Formula  System  Theory  Remark  Activation free energy at 25 °C (largest rise from the reactants or any earlier minimum) [kJ mol⁻¹]  Decadic logarithm of the Eyring–Polanyi rate per bond in s⁻¹ at 25 °C with etchant at 1 mol dm⁻³
aqueous cleavage of the Si-Si bond of SiH-Si at a corner of a ten-atom cage cut from silicon and capped with H, as on a (111) face (a cluster model of silicon) by water (helped by H3PO4)  3 additional explicit H₂O, etchant at 1 mol L⁻¹, associative reaction path  PBE0-D3(BJ)/SMD//B3LYP-D4  this method missed its lab check  160.5  -15.3